Simulation summary

## isolated Mn(ads) on biaxially strained Cu(110) (ε = −3%, compressive)
transition-state theory on RPBE with r2SCAN+rVV10's prefactor results
remark: not checked against measurements; the prefactor is assumed, and may be tenfold off; only a scale, as the barrier is under 3 kT
site-exchange rate per path with a top-layer atom, 250 °C: 2.2e+11 s⁻¹
site-exchange rate per path with a top-layer atom, 400 °C: 3.6e+11 s⁻¹